DFT results

The N_{P}-Va_{P} complex in zinc-blende InP (charge +3, atom: P with 4 In at 2.53 to 2.61 Å, 4.1 Å from the defect) was studied in PBEsol ΔSCF on r²SCAN geometries (remark: such values missed their lab check, which had only other elements; one k-point can split like atoms by about 0.3 eV), where its P 2p core-level binding energy shift from the defect-free crystal equals 0.76 eV.